DFT results

## monoclinic HfO<sub>2</sub>(-111) hydroxylated to 2.3 OH/nm² at terminal sites and 2.3 OH/nm² at bridging sites, reaction O-H* + Hf(NMe2)4 → O-Hf(NMe2)3* + HNMe2 (Hf(NMe2)4 = tetrakis(dimethylamido)hafnium) at a full inhibitor layer of (dimethylamino)trimethylsilane (bound by SiMe3(NMe2) + H* → SiC3H9* + C2H7N; 3.1 per nm²), surface cell area 1.31 nm², p = 10 Pa
transition-state theory on rev-vdW-DF2//r²SCAN+rVV10 results
remark: not checked against measurements; from a constrained structure, not a true saddle; with estimated vibrations
log10 of the first-order rate constant for reaction of the adsorbed species, in s⁻¹, at 250 °C: -39.5

## clean (100) surface of TiN, reaction Ru(tmm)(CO)3 → Ru(tmm)(CO)2* + CO* (Ru(tmm)(CO)3 = tricarbonyl(trimethylenemethane)ruthenium) at a full inhibitor layer of 1,3-dimethylimidazol-2-ylidene (bound by IMe → C5H7N2* + ½ H2; 3.4 per nm²), 1.78 nm² surface unit cell
optB88-vdW//r²SCAN+rVV10 results
remark: not checked against measurements; an unconfirmed saddle; its electronic state is in doubt
apparent barrier (transition state vs. separated reactants): 0.26 eV
activation energy E<sub>a</sub> referenced to the adsorbed state: 1.13 eV
transition-state energy difference between the inhibited and uninhibited surfaces (inhibited − uninhibited, each at its best site): 0.83 eV